Simulation summary

Q: What does transition-state theory on rev-vdW-DF2//r2SCAN+rVV10 give for the reaction O-Si(OEt)3* + H2 → O-SiH(OEt)2* + EtOH (co-reactant's ligand exchange; following O-H* + Si(OEt)4 → O-Si(OEt)3* + EtOH; the grafted Si is bonded to one O of the surface) on α-cristobalite SiO2(101) with 4.9 single silanols per nm² (1.63 nm² cell) (remark: r2SCAN+rVV10 missed its lab check on barriers)?
A: The log10 of the rate of crossing the barrier in s⁻¹ (from the gas at 1 Torr, per free site, 100 °C) is -22.9, the log10 of the rate of crossing the barrier in s⁻¹ (from the gas at 1 Torr, per free site, 200 °C) is -17.3, the log10 of the rate of crossing the barrier in s⁻¹ (from the gas at 1 Torr, per free site, 300 °C) is -13.6 and the log10 of the rate of crossing the barrier in s⁻¹ (from the gas at 1 Torr, per free site, 400 °C) is -11.0.

Task: estimate the CCSD(T) with measured sublimation enthalpies result for the overall deposition reaction W(CH3)6(g) + 3/4 (CH3)3CNH2(g) → W(s) + 3 CH3CH2CH3(g) + 3/4 NH3(g).
Answer: reaction enthalpy at 298 K -5.44 eV

Task: estimate the DD-r2SCAN result for tungsten at an interstitial site (W_i) in alpha-Al2O3 (net spin 1 μB at charge +1 and 0 μB at charge 0) (remark: such values missed their lab check).
Answer: relaxation energy (charge +1, from the geometry of charge 0) 1.15 eV, Huang Rhys factor (charge +1, from the geometry of charge 0) 13, effective phonon energy (charge +1, along the +1/0 configuration coordinate) 77 meV, relaxation energy (charge 0, from the geometry of charge +1) 1.13 eV, Huang Rhys factor (charge 0, from the geometry of charge +1) 13 and effective phonon energy (charge 0, along the +1/0 configuration coordinate) 76 meV

Task: estimate the ωB97X-D3(BJ) result for the reactant complex of the gas-phase ligand exchange SiH2(CH3)(N(CH3)2) + AlH3 → SiH3N(CH3)2 + AlH2(CH3) (singlet).
Answer: Al-C distance (bond that the reaction forms) 3.48 Å and Al-C Mayer bond order (bond that the reaction forms) 0.00

Q: What does DFT (PBEsol) give for the band of the bend of SiH bonded to three Si (4 modes per cell) beside the reacting site before the step SiH2Cl2(g) → SiH2Cl* + Cl* (at two bonded surface atoms (bare Si and bare Si)) on Si(110) covered with hydrogen except at the reacting site (1.3 nm² cell) (remark: not checked against measurements)?
A: The infrared intensity (per cell, field normal to the surface) is 1.6 km/mol.

Q: What does DFT (r2SCAN) give for the recoil ejection of Br from the surface of initially bare amorphous HfO2, then with 7.5 HBr per nm² added (kick along the outward normal to the Br atom, which has no covalent bonds to the surface and lies 2.23 Å below the highest atom, 1.19 nm² cell at 0 K) (remark: not checked against measurements; it's an ion on the surface but leaves neutral, so this includes moving an electron; a learned potential made the glass)?
A: The frozen-atom removal energy (to take neutral Br far away with every atom frozen) is 5.05 eV.

Task: estimate the ωB97M-V//ωB97X-D3(BJ) result for the reaction of Al(NH2)F2 with NH3 to form Al(NH2)2F and HF in the gas phase.
Answer: reaction enthalpy at 298 K 90.3 kJ/mol, Gibbs energy of reaction at 100 °C and 1 bar 91.3 kJ/mol, Gibbs energy of reaction at 200 °C and 1 bar 91.2 kJ/mol, Gibbs energy of reaction at 300 °C and 1 bar 90.8 kJ/mol and Gibbs energy of reaction at 400 °C and 1 bar 90.2 kJ/mol

Q: What does DFT (PBEsol) give for hexagonal CoSn intermetallic [P6/mmm] (CoSn-type structure, in shear on (0001) along [-12-10], other stresses relaxed)?
A: The true shear stress (at 1.4% shear strain) is 1.10 GPa, the true shear stress (at 3.5% shear strain) is 2.73 GPa, the true shear stress (at 7% shear strain) is 5.28 GPa, the true shear stress (at 10.5% shear strain) is 7.52 GPa, the true shear stress (at 14% shear strain) is 9.39 GPa and the true shear stress (at 17.5% shear strain) is 10.8 GPa.

Task: estimate the DFT (r2SCAN) result for anatase TiO2 (I41/amd) with Ta on 3.12% of the Ti sites (9.1×10²⁰ cm⁻³) (periodic array of neutral dopants, at the undoped r2SCAN lattice, no spin-orbit coupling) (remark: the same calculation in HSE06 missed its lab check).
Answer: Fermi level above the valence band edge 2.934 eV, optical effective mass of the electrons 0.879 m_e and unscreened plasma energy 1.20 eV

Q: What does PBEsol on r2SCAN geometries give for Pt on Ta's site in TaN [P-6m2] (rich limits set by the pure elements or spontaneous vacancies, ignoring other compounds) (remark: not checked against measurements)?
A: The solution energy (Ta-rich, Pt from bulk Pt) is 4.65 eV and the solution energy (N-rich, Pt from bulk Pt) is 1.98 eV.

Task: estimate the r2SCAN-D4//ωB97X-D3(BJ) result for the gas-phase oxidative addition Rh(C2H4)Cp + HF → RhH(C2H4)CpF (remark: the same calculation in ωB97M-V missed its lab check on transition metals' reaction enthalpies).
Answer: reaction enthalpy at 298 K -80.3 kJ/mol

Task: estimate the hybrid DFT (HSE06) result for a near-interfacial V_Ge center in a GeO2-on-Ge(001) stack (0.1 Å into the amorphous GeO2 from interface 2, at a site bonded to 1 Ge + 3 O) (remark: one site in one model; the defect moves or rebonds away from this site; includes a wider rearrangement of the stack; the carrier is trapped on other atoms nearby; not converged with the cell's size; this method missed its lab check).
Answer: effective correlation energy U (charge 0) 3.00 eV

Q: What does transition-state theory on r2SCAN+rVV10 give for the reaction Sn-O + CH3OH → Sn-OCH3 + H-O of one molecule with one Sn-O bond in amorphous phase of SnO2 (at one 2.09 Å bond picked for a low product, with the attacked Sn bonded to 6 O, and the leaving O to 3 Sn at angles of 106° and 124° to the bond) (remark: not checked against measurements; a learned potential made the glass; other bonds change too; may be several orders of magnitude too high; the search is unsure in glasses with a metal; includes the molecule's move from another atom, where it may react more easily; a higher saddle may lie on the way; no tunnelling or back reaction)?
A: The log10 of the rate constant in s⁻¹ (once the molecule is beside the bond, 25 °C) is -6.4.

Task: estimate the harmonic transition-state theory on RPBE//rev-vdW-DF2 result for the elementary step Mo(acac)* + H* → Mo* + Hacac* on the Mo(111) surface (Hacac: acetylacetone (enol), acac: acetylacetonate) (remark: the saddle is only one stage's, and another may be higher; DFT didn't follow the whole path).
Answer: log10 of the forward rate constant in s⁻¹ (200 °C, per site at unit coverages) -7.8, log10 of the forward rate constant in s⁻¹ (300 °C, per site at unit coverages) -4.0, log10 of the forward rate constant in s⁻¹ (400 °C, per site at unit coverages) -1.3 and log10 of the backward rate constant in s⁻¹ (300 °C, per site at unit coverages) 5.4

Task: estimate the PBEsol ΔSCF on r2SCAN geometries result for an arsenic–carbon defect pair (As_Ga–C_As) in zinc blende GaAs (charge -1, atom: Ga with 1 C at 2.05 Å and 3 As at 2.49 to 2.52 Å, 2.0 Å from the defect) (remark: such values missed their lab check, which had only other elements; one k-point can split like atoms by about 0.3 eV).
Answer: core-level Ga 2p binding-energy shift (relative to the perfect crystal) -0.30 eV

Task: estimate the rev-vdW-DF2 result for CF2C(O)CHC(CF3)O(ads) → CF2C(O)CC(CF3)O(ads) + H(ads) on Al/Cu-terminated η2-CuAl(001) in the b < c < a axis setting.
Answer: C-H distance in the transition state (breaking bond) 1.62 Å, magnitude of the transition state's imaginary frequency (rigid slab) 1132 cm-1, net Bader charge on the adsorbate in the transition state -2.39 e and zero-point correction to the forward barrier -0.19 eV

Task: estimate the r2SCAN ΔSCF result for an O atom (neighbours Ga at 2.04 Å (which has 5 O), In at 2.14 Å (5 O), In at 2.26 Å (6 O), In at 2.26 Å (5 O); 2.24 Å from the defect) at an O vacancy (charge +2; the missing O was bonded to 3 In and 1 Ga; nearest metals In at 2.3 Å, In at 2.3 Å, Ga at 2.5 Å, In at 2.9 Å and Ga at 3.6 Å) in amorphous oxide of In and Ga in the atomic ratio 1:2 (remark: not checked against measurements; a learned potential made the glass; includes a lasting rearrangement of the glass; without the cell's charged background, about 0.2 eV higher per unit of positive charge).
Answer: core-level O 1s binding-energy shift (relative to its element's mean in the defect-free film) 0.57 eV

Task: estimate the r2SCAN ΔSCF on HSE06 geometries result for an N atom (bonded to 1 H at 1.01 Å, 1 Al at 1.91 Å and 2 Ga at 1.97 Å; bonded to the added H; 6.1 Å into the Al0.25Ga0.75N from the interface at the N face (000-1) of Al0.25Ga0.75N) at interstitial H (charge +1; 5.1 Å into the Al0.25Ga0.75N from the interface at the N face (000-1) of Al0.25Ga0.75N) in a stack of SiO2 on polar-face Al0.25Ga0.75N (remark: atoms' shifts narrowly missed their lab check; one small model of the interface).
Answer: core-level N 1s binding-energy shift (relative to the same atom without the defect) 1.24 eV

Task: estimate the CCSD(T)//ωB97X-D3(BJ) result for the gas-phase dissociative ionization e⁻ + Ga(SiMe3)Cl2 → GaCl2 + SiMe3⁺ + 2 e⁻ (remark: not checked against measurements).
Answer: thermochemical threshold energy at 0 K 9.45 eV

Q: What does r2SCAN-D4/SMD//B3LYP-D4 with 12 explicit outer waters give for the aqueous equilibrium [Al(C6H4O2)2(H2O)2]⁻ + C6H4O2²⁻ ⇌ [Al(C6H4O2)3]³⁻ + 2 H2O (ligand, in any protonation state: catecholate) (remark: the same calculation in ωB97M-V/SMD missed its lab check; the method's mean absolute error on like measurements is 2.9 log units)?
A: The log10 of the binding constant at 25 °C is 9.5.

Q: What does hybrid DFT (HSE06) give for Y on Zr's site next to Y on Zr's site in HfZrO4 [Pc] (polar orthorhombic phase, Hf and Zr in alternate (001) planes, charge -1, spin 1/2, about C1 symmetry, nucleus: O with 2 Hf at 2.05 to 2.25 Å and 1 Zr at 2.18 Å, 2.38 Å from the atom with the most spin) (remark: this charge is never the stable one)?
A: The net p spin on the atom (in its PAW sphere) is 0.203 electrons.

Q: What does DFT (r2SCAN) give for niobium diffusion by exchange with a vacancy in cubic Mo3Al intermetallic [Pm-3n] (on Mo's site, paired with a vacancy of Mo)?
A: The Bader charge of Nb (at the transition state) is 0.48 e, the magnetic moment of Nb (at the transition state) is 0 μB, the relaxation volume (at the transition state) is 2.4 Å³, the shortest Nb-Mo distance (at the transition state) is 2.50 Å and the shortest Nb-Al distance (at the transition state) is 2.75 Å.

Q: What does DFT (r2SCAN) give for a Zn atom (with a share of the trapped electrons; neighbours O at 2.02, 2.03 and 2.16 Å; nearest metal Zn at 2.34 Å; 2.7 Å from the defect) at interstitial H (charge -1; as a hydroxyl; nearest metals Zn at 2.4 Å, Zn at 2.4 Å, Zn at 2.4 Å, Zn at 2.7 Å and Ga at 2.9 Å) in amorphous oxide of Ga and Zn in the atomic ratio 1:2 (remark: a learned potential made the glass; it may ionize in a larger cell; metals trap two of the electrons, and in HSE06 such forms are almost never as stable as charge +1; includes a lasting rearrangement of the glass)?
A: The gain of s electrons in the atom's sphere (relative to the same atom without the defect) is 0.10.

Task: estimate the harmonic transition-state theory on rev-vdW-DF2 result for the reaction Ru(cod)(CO)3* + O* → Ru(cod)(CO)2* + CO2* on Ru(0001) precovered with 7.5 O per nm² (1.59 nm² cell, cod: 1,5-cyclooctadiene) (remark: this method missed its lab check on clean surfaces' barriers; a ligand is bound by another atom than usual; the barrier may be too low, as DFT didn't follow the whole path; DFT didn't follow the whole path; may be too fast, as any rise to the separated fragments isn't counted).
Answer: log10 of the forward rate constant in s⁻¹ (200 °C, per site at unit coverages) -6.9, log10 of the forward rate constant in s⁻¹ (300 °C, per site at unit coverages) -3.2 and log10 of the forward rate constant in s⁻¹ (400 °C, per site at unit coverages) -0.7

Q: What does DFT (r2SCAN) give for a Ga atom (bonded to 4 O; to 5 O without the defect; 2.32 Å from the defect) at an O vacancy (charge +2; the missing O was bonded to 2 Ga and 1 Zn; nearest metals Ga at 2.0 Å, Ga at 2.3 Å, Ga at 2.6 Å, Zn at 2.7 Å and In at 3.4 Å) in amorphous In-Ga-Zn-O (In:Ga:Zn = 1:4:1) (remark: such values missed their lab check; a learned potential made the glass; includes a lasting rearrangement of the glass)?
A: The quadrupole coupling C_Q of ⁷¹Ga is 17.7 MHz and the field-gradient asymmetry η is 0.73.

Q: What does r2SCAN on r2SCAN+rVV10 geometries give for a C atom (bonded to 3 C and O) of intact adsorbed tBuOH on adsorbate-free (111) surface of CoSi2 with Si/Co/Si as its top three atomic layers (coverage 0.91 per nm²)?
A: The Bader charge of C (ground state) is 0.35 e, the Bader charge of C (with the core hole, counting its charge) is -0.67 e and the adsorbate's gain of Bader electrons with the core hole (which overstates the charge transfer) is 0.51.

Q: What does r2SCAN+rVV10 give for Zn_3 cluster on TiN(111) with NH at 100% of the next-layer N sites (lowest flat-lying form) (remark: an idealized termination)?
A: The shortest Zn-Zn distance within the cluster is 2.68 Å, the shortest distance to a surface H atom is 2.57 Å, the net Bader charge on the cluster is 0.05 e, the net Hirshfeld spin moment on the cluster is 0.0 μB and the adhesion energy against the free cluster frozen in this shape (positive if bound) is 0.74 eV.

Task: estimate the HSE06 + one-dimensional multiphonon theory result for Rh on Ge's site in rutile GeO2 [P42/mnm] (net spin 1 μB at charge 0 and 0 μB at charge -1) (remark: other routes probably dominate; such values missed their lab check badly, and real capture can be far faster).
Answer: direct multiphonon capture cross-section at 300 K (hole capture at charge -1) 2.9e-17 cm², direct multiphonon capture cross-section at 150 K (hole capture at charge -1) 4e-17 cm², direct multiphonon capture cross-section at 450 K (hole capture at charge -1) 3.9e-17 cm², direct multiphonon capture coefficient at 300 K (hole capture at charge -1) 3e-10 cm³/s and activation energy of the capture cross-section near 300 K (hole capture at charge -1) 0.01 eV

Task: estimate the DFT (PBEsol) result for a 3-atom Co cluster on bare wurtzite ZnO(10-10) (unreacted with the surface) (remark: the same calculation in r2SCAN+rVV10 missed its lab check; rests on an intact structure that is metastable against reacting with the surface).
Answer: energy of the heaped or upright form less the flat-lying form 1.10 eV

Task: estimate the LAK ΔSCF on r2SCAN geometries result for an O atom (neighbours Ga at 1.82 Å (which has 4 O), Zn at 1.97 Å (4 O), In at 2.19 Å (5 O)) in amorphous In-Ga-Zn oxide (In:Ga:Zn = 2:1:3) (defect-free, quenched sample 4) (remark: not checked against measurements; a learned potential made the glass).
Answer: core-level O 1s binding-energy shift (relative to its element's mean in the defect-free film) 0.04 eV

Task: estimate the harmonic transition-state theory on optB88-vdW//rev-vdW-DF2 result for SiH2I2(ads) → SiHI2(ads) + H(ads) over EtCp-precovered (1.9 per nm²) Co/Si-terminated CoSi(100) (1.56 nm² cell) (remark: the same calculation in rev-vdW-DF2 missed its lab check on clean surfaces' barriers; it may split as it lands).
Answer: log10 of the forward rate constant in s⁻¹ (200 °C) 11.1, log10 of the forward rate constant in s⁻¹ (300 °C) 11.5 and log10 of the forward rate constant in s⁻¹ (400 °C) 11.8

Q: What does HISS give for S on C's site in C [Fd-3m] (net spin 0 μB at charge +2 and 1 μB at charge +1)?
A: The mass-weighted displacement ΔQ between the charge states (+2/+1) is 0.97 amu^½ Å and the largest displacement of an atom between the charge states (+2/+1) is 0.15 Å.